Simulation summary

Formula  Space group  System  Theory  Remark  Result
AlN  -  Al-site Pd, charge -2, spin 1/2, about Cs symmetry, nucleus: Al with 4 N at 1.89 Å, 5.04 Å from the atom with the most spin  PBEsol on HSE06 geometries  the isotropic part lacks core polarization  isotropic ²⁷Al hyperfine coupling a 13.1 MHz; axial ²⁷Al hyperfine coupling b (A∥ = a + 2b) 1.17 MHz
Si–O bond cleavage in Si(OSiH3)(OH)2-OSiH3 (a cluster model of SiO2) by F⁻ in aqueous solution  -  1 M etchant, 4 more waters treated explicitly, associative channel  ωB97M-V/C-PCM//B3LYP-D4  this method missed its lab check; the change with temperature is unreliable  log10 of the Eyring rate per bond in s⁻¹ (80 °C, 1 mol/L of etchant) 2.9
WSi2  I4/mmm  Zr migration by the vacancy mechanism, on W's site, paired with a vacancy of W  r²SCAN  not checked against measurements; may not be converged with the cell's size  solute-vacancy binding energy (positive if they attract) 0.10 eV
In-Ga-Zn oxide (amorphous, 3:2:1 metal atomic ratio)  -  O atom (bonded to 2 In, 1 Ga and 1 Zn; 3.68 Å from the defect) at an O vacancy holding two H (charge +2; as one H on metal and a hydroxyl; the missing O was bonded to 2 In and 2 Ga; nearest metals Ga at 1.7 Å, In at 2.3 Å, In at 2.4 Å, Ga at 2.6 Å and In at 3.5 Å)  r²SCAN  such values missed their lab check; a learned potential made the glass  quadrupole coupling C_Q of ¹⁷O -2.19 MHz; field-gradient asymmetry η 0.73